Calculated properties

r2SCAN+rVV10 predicts that the reaction Hf(OiPr)4 → Hf(OiPr)3* + OiPr* (Hf(OiPr)4 = tetraisopropoxohafnium) on a-Ta2O5 (4.7 OH/nm²) (slab cell with a surface area of 1.27 nm²) (remark: crowded by its periodic images; one patch of a glass that a learned potential made; the saddle may be that of another motion; the slab has a lower form) has a Bader charge on the reacting Ta atom in the transition state of 3.03 e and a Bader charge on the reacting Hf atom in the transition state of 2.65 e.